| Crystal | Method | Lowest hole effective mass in any crystal direction [m_e] | mh* along the heaviest direction [m_e] | abs(Ev↑ − Ev↓) [eV] | Separation ΔE between the top valence band and the next lower band at the hole band edge [eV] |
|---|---|---|---|---|---|
| CsCl-type AgCl | r2SCAN+rVV10 | 1.35 | 1.35 | 0.00 | 0.00 |